First-principles data

LaY₃₅UMo₅O₇₂ in P1
functional: PBEsol
volume: 13.4 Å^3/atom

GaAl₅Sb₆ in P31m
functional: r²SCAN
volume: 29.4 Å^3/atom

K₂BaGe₄B₁₄N₁₄ in P1
functional: r²SCAN
volume: 15.5 Å^3/atom

Ag₃In₄O₈ in R3̄m
functional: HSEsol
volume: 15.2 Å^3/atom

NaBaAgSiO₄ in P4̄2₁m
functional: r²SCAN
volume: 14.4 Å^3/atom

Li2InGaTe2Se2 in C2
functional: r2SCAN+rVV10
volume: 27.5 Å^3/atom

NbWO5 in C2/c
functional: r2SCAN+U
volume: 12.2 Å^3/atom

PrBO3 in Pnma
functional: r²SCAN
volume: 12.0 Å^3/atom

GdMgAlO₄ in P2₁/c
functional: r²SCAN
volume: 10.3 Å^3/atom

Be₄SiN₄ in Pnnm
functional: HSE06
volume: 7.4 Å^3/atom

Ti₉O₂N₈ in C2/m
functional: r²SCAN
volume: 9.9 Å^3/atom

Sr₂Pt₆Sn in Fm3̄m
functional: PBEsol
volume: 20.2 Å^3/atom

FeIr₂Zn₂ in I4/mmm
functional: r²SCAN
volume: 13.5 Å^3/atom

MgIn2SiN4 in Pmn21
functional: HSE06
volume: 12.9 Å^3/atom

silver pyrovanadate (Ag₄V₂O₇) in C2/c
functional: r²SCAN
volume: 14.1 Å^3/atom

SrNiSi₂O₆ in C2/c
functional: r2SCAN+U
volume: 11.5 Å^3/atom

Mg₂VB₅ in R3̄m
functional: r²SCAN
volume: 9.5 Å^3/atom

Hf₈Hg₃B₄Bi₅ in P6̄m2
functional: r2SCAN+rVV10
volume: 21.3 Å^3/atom

NiSnF₈ in Imm2
functional: r2SCAN+rVV10
volume: 11.9 Å^3/atom

Ta₆Au₅C₄ in P3m1
functional: r²SCAN
volume: 14.4 Å^3/atom

Y₁₁Ga₂₀VO₄₈ in C2
functional: r2SCANh
volume: 11.4 Å^3/atom

Ti5V4C6 in P21/m
functional: r²SCAN
volume: 11.3 Å^3/atom

La₁₇ScZn₁₈Si₁₈ in P6̄2m
functional: PBEsol
volume: 21.5 Å^3/atom

Gd₂MgHfO₆ in P2₁/m
functional: r²SCAN
volume: 12.4 Å^3/atom